Calculated properties

formula & symmetry & case & functional & remark & result \\
\hline
NbHfSi2 & Pmmn & - & PET-OMAD-S (machine-learned potential) & without LO-TO splitting & highest optical phonon frequency at Γ 380 cm⁻¹ \\
KSbS2 & R-3m & - & MACE-MPA-0+D3(BJ) (machine-learned potential) & without LO-TO splitting & highest optical phonon frequency at Γ 234 cm⁻¹ \\
AsF5 (arsenic pentafluoride) & I4/m & - & HSE06@PBE & - & calculated band gap 6.2 eV \\
LiFe6Ga4 & R-3m & -4.5% biaxial strain parallel to (0001), zero out-of-plane strain & PBE & - & electronic density of states near the Fermi level (within about 0.4 eV) 0.501 states/eV per atom; spin polarization ratio near the Fermi energy -24.06 %; maximum local spin moment 1.963 Bohr magnetons \\